Computed values

[r2SCAN] alpha-Na2S2: largest longitudinal piezoelectric stress constant = 0.06 C/m2, longitudinal piezoelectric d constant maximised over direction = 1.7 pC/N, largest shear component of the piezoelectric strain tensor = 3.5 pC/N, magnitude of the hydrostatic piezoelectric coefficient d_h = 0.0 pC/N, highest longitudinal piezoelectric coefficient g = 36.2 mV m/N, highest electromechanical coupling constant K² (thickness mode) = 0.1 %